{"formula": "reaction Hf(N(CH3)2)3(Cp)* + H* → Hf(N(CH3)2)2(Cp)* + HN(CH3)2* on Si-terminated HfSi(210) (axes b < c < a)", "xc": "r²SCAN+rVV10//rev-vdW-DF2", "remark": "this method puts whole depositions too far uphill", "reaction energy (each species adsorbed separately) [eV]": -2.07}
{"formula": "gas-phase ligand exchange Sc(Me-amd)Cp2 + AlH3 → ScHCp2 + AlH2(Me-amd)", "case": "Me-amd: N,N'-dimethylacetamidinate", "xc": "ωB97X-D3(BJ)", "Sc-H distance (new bond in the first product) [Å]": 1.82, "Sc-H Mayer bond order (new bond in the first product)": 0.96, "Hirshfeld charge on the Sc in the first product [e]": 0.40, "Al-N distance (new bond in the second product) [Å]": 1.93, "Al-N Mayer bond order (new bond in the second product)": 1.31, "Hirshfeld charge on the Al in the second product [e]": 0.39}
{"formula": "reaction AlH(CH3)2* + NiCl2* → AlH(CH3)2Cl* + NiCl* on the Al-terminated Ni2Al3(10-11) surface", "xc": "r²SCAN+rVV10//rev-vdW-DF2", "remark": "the same calculation in rev-vdW-DF2 missed its lab check", "activation barrier from the separately adsorbed reactants [eV]": 0.34}
{"formula": "bare Cu(111)", "case": "P atom (bonded to O and 3 Cl) of intact adsorbed POCl3, coverage 1.14 per nm²", "xc": "r²SCAN+rVV10", "remark": "at best metastable, as a reacted form is lower", "bond length P-O [Å]": 1.47, "shortest bond length P-Cl [Å]": 1.99, "longest bond length P-Cl [Å]": 2.00, "height above the adsorbate-free surface's top heavy atom [Å]": 3.3}
{"formula": "aqueous oxidation of the Si-Si bond of SiH3-SiH3 (a cluster model of silicon) by H2O2 with H3O⁺", "case": "one-step oxidation by 1 molar preassociated etchant with 3 added explicit waters", "xc": "DLPNO-CCSD(T)/CBS//B3LYP-D4 plus ωB97M-V/SMD solvation", "remark": "this method missed its lab check; the change with temperature is unreliable; another saddle is lower in this method", "log10 of the Eyring rate per bond in s⁻¹ (80 °C, 1 mol/L of preassociated etchant)": -8.6}
{"formula": "corundum (Al2O3)", "case": "Mg_Al–Cu_i complex, charge +1, spin 1/2, about C1 symmetry, nucleus: O with 4 Al at 1.91 to 2.11 Å and 1 Cu at 1.96 Å, 1.96 Å from the atom with the most spin", "xc": "HSE06", "principal ¹⁷O hyperfine value (smallest in size) [MHz]": -17.5, "principal ¹⁷O hyperfine value (middle in size) [MHz]": -17.5, "principal ¹⁷O hyperfine value (largest in size) [MHz]": -56.7, "core-polarization part of the isotropic ¹⁷O hyperfine coupling [MHz]": 9.93}
{"formula": "amorphous oxide of In and Zn in the atomic ratio 1:5", "case": "O atom (bonded to 1 In and 3 Zn at 1.94 to 2.16 Å), defect-free, melt-quenched sample 4", "xc": "r²SCAN with semicore states", "remark": "such values missed their lab check; a learned potential made the glass", "quadrupole coupling C_Q of ¹⁷O [MHz]": -2.67}
{"formula": "bare tetragonal SrTiO3(001), TiO2-ended", "case": "ordered monolayer of the sulfonic acid C12H26O3S (R-SO3H → RSO3* + H*, R = dodecyl, H* on a surface anion), 2.2 × 10¹⁴ molecules/cm², 2 per cell", "xc": "BEEF-vdW on rev-vdW-DF2 geometries", "remark": "this kind of calculation missed its lab check; such changes were mostly too negative", "change in work function on coating (the step in the vacuum level, with no band bending) [eV]": 0.56}
{"formula": "wurtzite-structure AlN containing 25 at.% strontium and 25 at.% tin relative to total cations", "case": "zero stress, one Al24Sr12Sn12N48 special quasirandom structure (SQS)", "xc": "r²SCAN+rVV10", "remark": "the gap is narrow, which makes responses unsure", "mean Born effective charge of Al (perpendicular to c) [e]": 2.62, "mean Born effective charge of Al (along c) [e]": 2.72, "mean Born effective charge of Sr (perpendicular to c) [e]": 2.26, "mean Born effective charge of Sr (along c) [e]": 2.30, "mean Born effective charge of Sn (perpendicular to c) [e]": 3.27, "mean Born effective charge of Sn (along c) [e]": 3.32}
{"formula": "cyclo-C(CH2CH2)CHCHCHCH 1,3-cyclohexadiene Ir species adsorbed on Ir(100)", "case": "chd: 1,3-cyclohexadiene", "xc": "r²SCAN+rVV10//rev-vdW-DF2", "remark": "the same calculation in rev-vdW-DF2 missed its lab check; an adsorbate's ring lies on the surface, and has nearly left its metal; some starts fell apart, so it may be short-lived", "formation energy (against Ir(s), CH4(g) and H2(g)) [eV]": 10.02}
{"formula": "gas-phase dissociative ionization e⁻ + TaCl4(Me-amd) → TaCl3(Me-amd)⁺ + Cl + 2 e⁻", "case": "Me-amd: N,N'-dimethylacetamidinato", "xc": "ωB97M-V//ωB97X-D3(BJ)", "remark": "not checked against measurements", "thermochemical threshold energy at 0 K [eV]": 9.86}
{"formula": "2H-WS2", "sg": "P63/mmc", "case": "Ta on W's site next to a vacancy of W, 2H polytype, at the measured lattice, charge -1, atom: Ta with 6 S at 2.40 to 2.46 Å and 1 W at 3.05 Å, part of the defect", "xc": "PBEsol ΔSCF on r²SCAN geometries", "remark": "such values missed their lab check, which had only other elements; the frozen core may make Ta's shifts 10 to 20% too large", "core-level Ta 4f binding-energy shift (relative to Ta on W's site at charge -1) [eV]": 0.31}
{"formula": "Al(CH3)Cl on the (001) face of Al/Cu-terminated η2-CuAl in the b < c < a setting", "xc": "r²SCAN+rVV10//rev-vdW-DF2", "remark": "the same calculation in rev-vdW-DF2 missed its lab check", "formation energy (against Al(s), CH4(g), HCl(g) and H2(g)) [eV]": -1.55}
{"formula": "GaN(0001) with 0.75 ML Cl (relative to top-layer Ga)", "case": "reaction Ga* + Cl* + Hacnac(g) → Ga(acnac)* + HCl(g) (acnac = 4-iminopent-2-en-2-olate) at a top Ga atom (originally bonded to 3 N and 2 Cl), in-plane supercell area: 1.05 nm2", "xc": "r²SCAN+rVV10", "remark": "not checked against measurements; the polar slab has an unscreened field", "reaction energy of the ligand's uptake [eV]": -0.12}
{"formula": "reaction Ni(acac)2* → Ni(acac)* + acac* on Ni/Si-terminated NiSi(111) precovered with 2.6 H per nm²", "case": "1.54 nm² cell, acac: acetylacetonate", "xc": "RPBE//rev-vdW-DF2", "remark": "the layer rearranges into a higher form than its reference, and a lower one may exist; the path may rise further; only an estimate, as no saddle converged; DFT didn't follow the whole path", "energy of the transition state relative to the gas-phase reactant [eV]": 0.92}
{"formula": "Sn-substituted Pca2₁ ZrO2, 6.25% of cation sites", "case": "film orientation (001), biaxial strain 0%, alloy model: one Zr30Sn2O64 SQS, domain state: single, tensor axes: 1 = long axis, 3 = P direction from the fluorite reference", "xc": "r²SCAN+rVV10", "remark": "not checked against measurements", "piezoelectric constant d33,f of a clamped film (along its normal) [pm/V]": -5.67}